Simulation summary

Task: estimate the PBEsol ΔSCF on r²SCAN+rVV10 geometries result for a surface Hf atom (bonded to 6 O; 0.9 Å below the adsorbate-free surface's top heavy atom) beside reacted SiHMe3 (split into C3H9Si (on Hf and O) and H (on Hf)) on pristine monoclinic HfO$_{2}$(001) (0.95 nm⁻² coverage) (remark: its lab check passed, but had no case like this; the surface is metastable, as it has a lower form; its calibration, in a metal, may not carry over; other products may be lower; less sure for a transition metal in a compound).
Answer: BE(Hf 4f7/2) relative to E$_{vac}$ of the surface prior to adsorption (single-line experimental calibration) 21.72 eV